* TiN(111), with a full layer of O in the places of the next N, and H on one O in three, carrying the product of O-H* + Ru(dmbd)(CO)3 → O-Ru(CO)3(dmbd·H)*, reaction Ru(CO)3(dmbd·H)* + H2 → RuH(CO)3* + dmbd·H2, 0.93 nm² surface unit cell: rev-vdW-DF2//r2SCAN+rVV10 (remark: not checked against measurements; the reference surface relaxed to a lower form) E(separated products) − E(separated reactants) 0.31 eV
* SiO2(101) (α-cristobalite, NH2 coverage 4.9 nm⁻²), reaction N-H* + MoOCl4 → N-MoCl4(OH)*, 1.63 nm² surface unit cell: ωB97M-V//r2SCAN+rVV10 (remark: r2SCAN+rVV10 missed its lab check on barriers; other bonds change too; the saddle may be that of another motion; the slab has a lower form; the surface is metastable, as it has a lower form) transition-state level, with the zero of energy at the separated reactants 0.50 eV
* bare W(110), reaction [C4H9S]* + Hf(NMe2)4 → NMe2* + [C4H9S]Hf(NMe2)3 (Hf(NMe2)4 = tetrakis(dimethylamido)hafnium) at a full inhibitor layer of butanethiol (bound by BuSH → C4H9S* + ½ H2; 6.1 per nm²), 1.48 nm² cell, gas at 10 Pa: transition-state theory on optB88-vdW//r2SCAN+rVV10 (remark: not checked against measurements; an inhibitor lifts off the surface, over an unknown barrier; from a constrained structure, not a true saddle; the final products' energy is unknown; with estimated vibrations) log10 of the net rate per site in s⁻¹ at 150 °C, for this reaction in the absence of competing ones -94.5, log10 of the net rate per site in s⁻¹ at 250 °C, for this reaction in the absence of competing ones -77.7, log10 of the net rate per site in s⁻¹ at 350 °C, for this reaction in the absence of competing ones -66.3
* clean Pt(111), H2 adsorbed on a full inhibitor layer of acetylacetone (enol) (bound by Hacac → C5H7O2* + ½ H2; 2.4 per nm²), 1.67 nm² surface unit cell: r2SCAN+rVV10 supercell dipole moment change due to adsorption, positive when the positive end points to the vacuum 0.00 e Å, ΔΦ 0.00 eV, zero-point energy (ZPE) contribution to the adsorption energy 0.03 eV, entropy of adsorption in the harmonic approximation at 250 °C and 1 bar -59 J/(mol K)
* pristine tetragonal W2N(001) adopting the β-Mo2N structure, reaction Hf(NMe2)4 → C8H23HfN4* + H* (by C-H scission, on the surface's metal atoms; Hf(NMe2)4 = tetrakis(dimethylamido)hafnium), 1.46 nm² periodic slab, gas held at 10 Pa: transition-state theory on rev-vdW-DF2//r2SCAN+rVV10 (remark: this method missed its lab check on sticking probabilities; its electronic state is in doubt; the slab has a lower form) log10 of the net rate per site in s⁻¹ at 150 °C, for this reaction in the absence of competing ones 4.1, log10 of the net rate per site in s⁻¹ at 250 °C, for this reaction in the absence of competing ones 4.1, log10 of the net rate per site in s⁻¹ at 350 °C, for this reaction in the absence of competing ones 4.0, log10 of the net rate per site in s⁻¹ at 450 °C, for this reaction in the absence of competing ones 4.0
* (0001)-oriented hexagonal La2O3 with a hydroxyl-terminated surface carrying 10.0 OH sites per nm², RuO4 adsorbed, 1.20 nm² surface unit cell: rev-vdW-DF2//r2SCAN+rVV10 (remark: not checked against measurements; an electron probably moves on adsorption; its electronic state is in doubt; the slab has a lower form; the surface has many forms, and lower ones may exist) molecular adsorption energy (negative if bound) -0.83 eV
* disordered RuO2 layer on Ru(0001), with 3.8 OH per nm² (a model of ruthenium's native oxide), reaction C3H9OSi* + H* → C3H10OSi at a full inhibitor layer of (dimethylamino)trimethylsilane (bound by SiMe3(NMe2) + H* → SiC3H9* + C2H7N; 2.5 per nm²), 1.57 nm² surface unit cell: transition-state theory on optB88-vdW//r2SCAN+rVV10 (remark: r2SCAN+rVV10 missed its lab check on layers' densities and losses; its electronic state is in doubt; one patch of a glass that a learned potential made) forward Arrhenius activation energy at 250 °C 0.51 eV, lg(k_forward/s⁻¹) at 250 °C 8.4, log10(k_−1/s⁻¹) for the reverse step at 250 °C 10.0, Arrhenius activation energy for desorption of the gaseous product at 250 °C 1.56 eV, log10(k_des/s⁻¹) of the gaseous product at 250 °C 3.7
* a-HfO2 with a surface OH coverage of 6.7 per nm², reaction [C5H13O2Si]* + MoCl5 → Cl* + [C5H13O2Si]MoCl4* at a full inhibitor layer of trimethoxy(propyl)silane (bound by Si(nPr)(OMe)3 + H* → SiC5H13O2* + CH4O; 2.5 per nm²), 1.19 nm² periodic slab, gas held at 10 Pa: transition-state theory on optB88-vdW//r2SCAN+rVV10 (remark: not checked against measurements; an unconfirmed saddle; one patch of a glass that a learned potential made; with estimated vibrations) log10 of the rate constant from the adsorbed state in s⁻¹ at 400 °C 1.1
* bare c-TaN(100) (distorted), reaction Hf(NMe2)4 → C8H23HfN4* + H* (by C-H scission, on the surface's metal atoms; Hf(NMe2)4 = tetrakis(dimethylamido)hafnium) at a full inhibitor layer of bis(dimethylamino)dimethylsilane (bound by SiMe2(NMe2)2 → SiC4H12N* + C2H6N*; 1.3 per nm²), less one molecule per cell,, 1.54 nm² surface unit cell: rev-vdW-DF2//r2SCAN+rVV10 (remark: not checked against measurements; its electronic state is in doubt; the ideal slab's distortion is peculiar to this cell) transition-state level, with the zero of energy at the separated reactants -2.79 eV, transition-state energy relative to the adsorbed state 0.23 eV, change in transition-state energy on inhibition, inhibited minus uninhibited, most favourable site on each surface 0.05 eV, energy change of reaction from isolated reactants to adsorbed products -3.47 eV
* clean Cu(111), reaction TiBr4 → TiBr3* + Br* at a full inhibitor layer of butanethiol (bound by BuSH → C4H9S* + ½ H2; 6.1 per nm²), 1.48 nm² periodic slab, gas held at 10 Pa: transition-state theory on rev-vdW-DF2//r2SCAN+rVV10 (remark: not checked against measurements; a product has no bond to the surface, and might desorb; an inhibitor lifts off the surface, over an unknown barrier; from a constrained structure, not a true saddle; includes a rearrangement of the surface; the inhibitors move aside, over an unknown barrier; the top may be a constrained point on the way into the layer; with estimated vibrations) log10(k_−1/s⁻¹) for the reverse step at 400 °C -6.7
* clean Co(0001), reaction C2H3O2* + H2 → AcOH + H* at a full inhibitor layer of acetic acid (bound by AcOH → C2H3O2* + ½ H2; 6.8 per nm²), 1.47 nm² periodic slab, gas held at 10 Pa: transition-state theory on optB88-vdW//r2SCAN+rVV10 (remark: r2SCAN+rVV10 missed its lab check on layers' densities and losses; includes a rearrangement of the surface) kB T² d ln k/dT for the reaction from the adsorbed state at 250 °C 0.15 eV, log10 of the rate constant from the adsorbed state in s⁻¹ at 250 °C 11.6
* clean Ru(0001), reaction [C2H3O2]* + Ru(cymene)(chd) → [C2H3O2]Ru(cymene)* + chd (Ru(cymene)(chd) = (1,3-cyclohexadiene)(p-cymene)ruthenium) at a full inhibitor layer of acetic acid (bound by AcOH → C2H3O2* + ½ H2; 7.6 per nm²), 1.57 nm² periodic slab, gas held at 10 Pa: transition-state theory on rev-vdW-DF2//r2SCAN+rVV10 (remark: not checked against measurements; from a constrained structure, not a true saddle; the constraint may raise the top; with estimated vibrations) base-10 logarithm of the reactive sticking coefficient, 250 °C -32.6
* wurtzite CoO(0001) with 5.7 bridging OH per nm² (a model of cobalt's native oxide), carrying the product of O-H* + RuCpEt(CO)2 → O-RuEt(CO)2* + CpH, reaction RuEt(CO)2* + H2 → RuH(CO)2* + C2H6, 1.40 nm² cell, gas at 10 Pa: transition-state theory on rev-vdW-DF2//r2SCAN+rVV10 (remark: not checked against measurements; a higher saddle may lie on the way; this method nearly closes the oxide's gap) log10 of the net rate per site in s⁻¹ at 150 °C, for this reaction in the absence of competing ones -8.4, log10 of the net rate per site in s⁻¹ at 250 °C, for this reaction in the absence of competing ones -6.3, log10 of the net rate per site in s⁻¹ at 350 °C, for this reaction in the absence of competing ones -4.9, log10 of the net rate per site in s⁻¹ at 450 °C, for this reaction in the absence of competing ones -3.9
* a-Al2O3 with a surface OH coverage of 7.2 per nm², trimethylindium adsorbed on a full inhibitor layer of (dimethylamino)trimethylsilane (bound by SiMe3(NMe2) + H* → SiC3H9* + C2H7N; 2.7 per nm²), 1.11 nm² periodic slab, gas held at 10 Pa: transition-state theory on HSE06-D3(BJ)//r2SCAN+rVV10 (remark: not checked against measurements; one patch of a glass that a learned potential made; the slab has a lower form; with estimated vibrations) log10 θeq of the intact molecule at 250 °C, neglecting reactions -5.8
* (2×1)-reconstructed Si0.5Ge0.5(100) with each dimer atom capped by one Cl, reaction Cl* + PH2(tBu) → PH(tBu)* + HCl (PH2(tBu) = (tert-butyl)phosphine), 1.22 nm² surface unit cell: r2SCAN+rVV10 (remark: this method missed its lab check on barriers; a lower, reacted state exists; one random arrangement of the alloy) transition-state energy relative to the adsorbed state 0.76 eV
* amorphous WO3 with 4.1 OH per nm² (a model of tungsten's native oxide), reaction O-[C6H11]* + MoCl5 → O-MoCl4* + [C6H11]Cl at a full inhibitor layer of 3-hexyne (bound by hexyne + H* → C6H11*; 2.7 per nm²), less one molecule per cell,, 1.46 nm² cell: HSE06-D3(BJ)//r2SCAN+rVV10 (remark: not checked against measurements; its electronic state is in doubt; may be too low, as electrons probably enter the slab's coarsely sampled conduction band; one patch of a glass that a learned potential made; other bonds change too) energy change of reaction from isolated reactants to adsorbed products -0.28 eV, E(separated products) − E(separated reactants) -0.22 eV